Computed values

formula; case; functional; remark; enthalpy at 298 K relative to the separated reactants [kJ/mol]
the reactant complex of the gas-phase abstraction TiI4 + GeH3 → TiI3 + GeH3I; doublet; r2SCAN-D4//ωB97X-D3(BJ); not checked against measurements; -2.2
reactant complex (RC) for the abstraction WOF4(g) + SiH3(g) → WOF3(g) + SiH3F(g); in the doublet electronic state; ωB97M-V//ωB97X-D3(BJ); "not checked against measurements; strong spin-orbit coupling is left out"; -14.9
initial complex formed between WO(NH2)F3 and NH3 in the gas phase before protolytic cleavage to WO(NH2)2F2 and HF; S = 0; r2SCAN-D4//ωB97X-D3(BJ); not checked against measurements; -94.3
the reactant complex of the gas-phase protolysis MoBr4 + HCOOH → Mo(HCOO)Br3 + HBr; triplet; r2SCAN-D4//ωB97X-D3(BJ); not checked against measurements; -56.8
an intermediate of the gas-phase protolysis Ru(CH3)Cp(CO)2 + CH3OH → Ru(CH3O)Cp(CO)2 + CH4; singlet, in which the incoming O or N is bound to a CO's carbon; PW6B95-D3(BJ)//ωB97X-D3(BJ); not checked against measurements; 43.9
product complex of the gas-phase protolysis InCp + PH3 → In(PH2) + CpH; S = 0; PBE0-D3(BJ)//ωB97X-D3(BJ); not checked against measurements; 59.2
encounter complex for gas-phase conversion of Nb(CH3)Cl4 and Al(CH3)3 into Nb(CH3)2Cl3 and Al(CH3)2Cl by ligand exchange; S = 0; PW6B95-D3(BJ)//ωB97X-D3(BJ); not checked against measurements; -31.8
protonolysis intermediate (IrClF5 + HCl → IrCl2F4 + HF, gas phase); S = 3/2, reacting bonds limited to Ir-F (old) and H-F (new); PBE0-D3(BJ)//ωB97X-D3(BJ); "not checked against measurements; strong spin-orbit coupling is left out"; 32.8
the reactant complex of the gas-phase oxidative addition Rh(EtCp) + HI → RhH(EtCp)I; triplet; ωB97M-V//ωB97X-D3(BJ); not checked against measurements; -72.8
post-reaction complex of the ligand exchange InHF2 + BH3 → InH2F + BH2F in the gas phase; S = 0; ωB97M-V//ωB97X-D3(BJ); not checked against measurements; -205.7
initial complex formed between Rh(OH)2F4 and H2O in the gas phase before protolytic cleavage to Rh(OH)3F3 and HF; quartet spin state; ωB97M-V//ωB97X-D3(BJ); not checked against measurements; -59.4
post-reaction complex of the ligand exchange CoCl2 + AlI3 → CoClI + AlClI2 in the gas phase; quartet spin state; ωB97M-V//ωB97X-D3(BJ); not checked against measurements; -177.0
encounter complex for gas-phase conversion of WO(CH3)3Cl and Al(CH3)3 into WO(CH3)4 and Al(CH3)2Cl by ligand exchange; S = 0; PBE0-D3(BJ)//ωB97X-D3(BJ); not checked against measurements; -59.3
product complex of the gas-phase protolysis Rh(C2H4)2(acac) + HI → Rh(C2H4)2I + Hacac; "singlet; Hacac: acetylacetone (enol), acac: acetylacetonate"; PW6B95-D3(BJ)//ωB97X-D3(BJ); not checked against measurements; -65.7
reactant complex of the gas-phase abstraction Ni(tmeda)Cl2 + O → Ni(CH3N(CH3)CH2CHN(CH3)CH3)Cl2 + OH; "triplet; tmeda: tetramethylethylenediamine"; PBE0-D3(BJ)//ωB97X-D3(BJ); not checked against measurements; -75.6
initial complex formed between WOCl4 and CH3CH2OH in the gas phase before protolytic cleavage to WO(CH3CH2O)Cl3 and HCl; S = 0; PW6B95-D3(BJ)//ωB97X-D3(BJ); not checked against measurements; -73.1